{"formula": "BiSeBr (bismuth selenide bromide)", "sg": "P63mc, No. 186", "case": "+0.75% (0001) biaxial strain", "xc": "rVV10", "volume [Å³/atom]": 32}
{"formula": "Ga3Al2NSb4", "sg": "R3m, No. 160", "xc": "PBEsol", "formation energy [eV/atom]": 0.1}
{"formula": "CsInBr3", "sg": "Imm2", "case": "-1.5% biaxial strain in the (001) plane", "xc": "r2SCAN", "longest distance from Cs to its first shell of neighbours [Å]": 3.874, "strain normal to the (001) plane [%]": 0.773}
{"formula": "KRb2TeF", "sg": "P4/mmm", "xc": "PBEsol+D3", "formation energy [eV/atom]": -1.9}
{"formula": "BeZn4S5", "sg": "I-4m2, No. 119", "xc": "r2SCAN", "hole mass (harmonic mean over directions) [m_e]": 0.447}
{"formula": "CaScRh2", "sg": "P4/mmm, No. 123", "xc": "LDA", "formation energy [eV/atom]": -0.7}
{"formula": "Ba2TlSbO6", "sg": "I4/m", "case": "at 8 GPa", "xc": "PET-OMAD-S (machine-learned potential)", "remark": "without LO-TO splitting", "highest zone-center phonon frequency [cm-1]": 729}
{"formula": "Rh4As4Se3S", "sg": "Cm, No. 8", "xc": "MACE-MPA-0 (machine-learned potential)", "lowest optical phonon at the zone centre (negative if imaginary) [cm⁻¹]": 115.3}